Simulation summary

An O atom (bonded to 2 Ga and 1 Zn; 3.49 Å from the defect) at an O vacancy holding two H (charge +2; as one H on metal and a hydroxyl; the missing O was bonded to 2 In and 1 Ga; nearest metals Ga at 1.9 Å, In at 2.0 Å, In at 2.3 Å, Ga at 3.3 Å and Zn at 3.6 Å) in amorphous InGaZnO4 generated with a cooling rate of 3 K/ps was studied in LAK on r2SCAN geometries (remark: such values missed their lab check; a learned potential made the glass), where its ¹⁷O QCC (C_Q) equals 5.17 MHz.